Simulation summary

* ScF₃(100) at its fivefold site, reaction Sc* + 3 F* + 3 Hacac(g) → Sc vacancy + Sc(acac)3(g) + 3 HF(g) at a top Sc atom (originally bonded to 5 F), cell area 1.62 nm²: ωB97M-V//r2SCAN+rVV10 (remark: r2SCAN+rVV10 missed its lab check on which materials etch; the vacancy's form may be peculiar to r2SCAN+rVV10) ΔE_overall per atom removed 3.94 eV
* fluorinated bixbyite In2O3(111), with 3.4 F per nm², reaction In* + 3 F* + Zn(C2H5)2(g) → In vacancy + InF2(C2H5)(g) + ZnF(C2H5)(g) at a top In atom (originally bonded to 3 O and 3 F), 1.78 nm² cell: RPBE//r2SCAN+rVV10 (remark: r2SCAN+rVV10 missed its lab check on which materials etch) ΔE_overall per atom removed 3.04 eV
* Y₂O₃(111) (bixbyite, Ia-3, fluorinated surface, 3.1 F/nm²), reaction Y* + 3 F* + 2 Hhfac(g) → Y vacancy + YF(hfac)2(g) + 2 HF(g) at a top Y atom (originally bonded to 3 O and 3 F), cell area 1.94 nm²: HSE06-D3(BJ)//r2SCAN+rVV10 (remark: r2SCAN+rVV10 missed its lab check on which materials etch) ΔE_overall per atom removed 7.13 eV
* amorphous Al2O3 with 7.2 F per nm², reaction Al* + 3 F* + 3 HCOOH(g) → Al vacancy + Al(HCOO)3(g) + 3 HF(g) at a top Al atom (originally bonded to 2 O and 2 F), 1.11 nm² cell: ωB97M-V//r2SCAN+rVV10 (remark: r2SCAN+rVV10 missed its lab check on which materials etch; one patch of a glass that a learned potential made; the surface is metastable, as it has a lower form) ΔE_overall per atom removed 2.97 eV
* amorphous HfO₂ with 6.7×10¹⁴ F atoms/cm², reaction Hf* + 4 F* + 3 H(Me2amd)(g) → Hf vacancy + HfF(Me2amd)3(g) + 3 HF(g) (Me2amd = N,N'-dimethylacetamidinate) at a top Hf atom (originally bonded to 5 F and 1 O), cell area 1.19 nm²: HSE06-D3(BJ)//r2SCAN+rVV10 (remark: r2SCAN+rVV10 missed its lab check on which materials etch; one patch of a glass that a learned potential made; the surface is metastable, as it has a lower form) ΔE_overall per atom removed 5.11 eV
* bulk LaF₃ crystal (P-3c1), etch reaction LaF3(s) + 3 HI(g) → LaI3(g) + 3 HF(g): ωB97M-V//r2SCAN+rVV10 (remark: only r2SCAN+rVV10 has a lab check's verdict) ΔE_overall per atom removed 4.99 eV
* (100) crystal plane of beta-phase ZrF₄, as a surface, reaction Zr* + 4 F* + HCl(g) → Zr vacancy + ZrF3Cl(g) + HF(g) at a top Zr atom (originally bonded to 6 F), cell area 1.54 nm²: HSE06-D3(BJ)//r2SCAN+rVV10 (remark: r2SCAN+rVV10 missed its lab check on which materials etch) ΔE_overall per atom removed 3.24 eV
* bulk ZnO crystal (P63mc), etch reaction ZnO(s) + 2 HCl(g) + CH3CN(g) → ZnCl2(CH3CN)(g) + H2O(g): RPBE//r2SCAN+rVV10 (remark: only r2SCAN+rVV10 has a lab check's verdict) ΔE_overall per atom removed -1.20 eV
* (100)-oriented HfF₄ surface, reaction Hf* + 4 F* + Ga(NMe2)3(g) → Hf vacancy + HfF3(NMe2)(g) + GaF(NMe2)2(g) at a top Hf atom (originally bonded to 6 F), cell area 1.52 nm²: r2SCAN+rVV10 (remark: this method missed its lab check on which materials etch) ΔE_overall per atom removed 4.01 eV
* (110)-oriented MgF₂ surface, reaction Mg* + 2 F* + HBr(g) → Mg vacancy + MgFBr(g) + HF(g) at a top Mg atom (originally bonded to 5 F), cell area 1.58 nm²: RPBE//r2SCAN+rVV10 (remark: r2SCAN+rVV10 missed its lab check on which materials etch) ΔE_overall per atom removed 4.10 eV
* bulk HfF₄ crystal (C2/c), etch reaction HfF4(s) + 3 H(Me2amd)(g) → HfF(Me2amd)3(g) + 3 HF(g) (Me2amd = N,N'-dimethylacetamidinate): ωB97M-V//r2SCAN+rVV10 (remark: only r2SCAN+rVV10 has a lab check's verdict) ΔE_overall per atom removed 3.86 eV
* (111)-oriented CaF₂ surface, reaction Ca* + 2 F* + CH4(g) → Ca vacancy + CaF(CH3)(g) + HF(g) at a top Ca atom (originally bonded to 7 F), cell area 1.52 nm²: ωB97M-V//r2SCAN+rVV10 (remark: r2SCAN+rVV10 missed its lab check on which materials etch) ΔE_overall per atom removed 9.32 eV
* bulk TiO2 (P42/mnm), etch reaction TiO2(s) + 4 Hacac(g) → Ti(acac)4(g) + 2 H2O(g): r2SCAN+rVV10 ΔE_overall per atom removed 0.70 eV
* (100)-oriented LiF surface, reaction Li* + F* + Zn(C2H5)2(g) → Li vacancy + Li(C2H5)(g) + ZnF(C2H5)(g) at a top Li atom (originally bonded to 5 F), cell area 1.18 nm²: r2SCAN+rVV10 (remark: this method missed its lab check on which materials etch) ΔE_overall per atom removed 5.70 eV
* alpha-AlF₃ (01-12) slab with one surplus AlF₃ formula unit on the surface, reaction Al* + 3 F* + HCl(g) → AlF2Cl(g) + HF(g) at the added Al atom (originally bonded to 5 F), cell area 1.92 nm²: r2SCAN+rVV10 (remark: this method missed its lab check on which materials etch) ΔE_overall per atom removed 3.73 eV
* amorphous HfOF₂, reaction Hf* + 4 F* + SiCl4(g) → Hf vacancy + HfF3Cl(g) + SiFCl3(g) at a top Hf atom (originally bonded to 6 F), cell area 1.39 nm²: HSE06-D3(BJ)//r2SCAN+rVV10 (remark: r2SCAN+rVV10 missed its lab check on which materials etch; one site of one small amorphous model) ΔE_overall per atom removed 2.23 eV